DFT results

Y3GeN3O2 (Fmm2), -0.75% biaxial strain in the (001) plane by DFT (PBEsol) => hole mass (harmonic mean over directions) 0.925 m_e, energy relative to the unstrained cell 1.566 meV/atom, mean in-plane stress, positive in tension -2.544 GPa
trigonal GaAlN<sub>2</sub> (P3m1), biaxial ε<sub>∥</sub> = +1.5%, (11-20) plane by DFT (PBEsol) => hole mass (harmonic mean over directions) 0.581 m_e, energy relative to the unstrained cell 5.960 meV/atom, mean in-plane stress, positive in tension 5.875 GPa
monoclinic GaAl<sub>7</sub>P<sub>8</sub> (Pm), +1% uniaxial strain parallel to [010] by optB88-vdW => hole mass (harmonic mean over directions) 0.435 m_e
trigonal CuBiNF (P3m1) by BLYP => hole mass (harmonic mean over directions) 2.471 m_e
In3AlB2N6 (Cm), at 10 GPa by r2SCAN meta-GGA => hole mass (harmonic mean over directions) 0.520 m_e
Cd6SeSTe4 (C222) by PBE+D3(BJ) => hole mass (harmonic mean over directions) 0.167 m_e
orthorhombic Hf<sub>3</sub>ZrO<sub>8</sub> (Amm2), +1.6% uniaxial strain parallel to [100] by DFT (PBE) (remark: doubtful) => hole mass (harmonic mean over directions) 1.191 m_e
orthorhombic H<sub>2</sub>Cd<sub>2</sub>SiO<sub>5</sub> (Imm2) by r2SCAN meta-GGA => hole mass (harmonic mean over directions) 2.403 m_e